DFT results

We ran r2SCAN meta-GGA on an In atom (bonded to 5 O and 1 H; to 6 O without the defect; 2.19 Å from the defect) at an O vacancy holding one H (charge +1; as H on metal; the missing O was bonded to 3 In; nearest metals In at 2.1 Å, In at 2.1 Å, In at 2.2 Å, Zn at 2.9 Å and Ga at 3.4 Å) in amorphous InGaZnO4 quenched at 3 K/ps (remark: not checked against measurements; a learned potential made the glass; without the cell's charged background, about 0.2 eV higher per unit of positive charge; with the core hole its sign may differ) and found that its In 1s binding energy shift in the initial-state approximation, relative to the In mean in the pristine film is 0.07 eV and its initial-state In 1s core-level binding energy shift relative to the same atom in the defect-free structure is 0.69 eV.